DFT results

PbSnAs$_{2}$ (R3m), on the lattice of PbGeAs2 / vdW-DF / density of states within about 0.2 eV of the Fermi energy 0.184 states/eV per atom / average v$_{F}$ 3.574 10⁵ m/s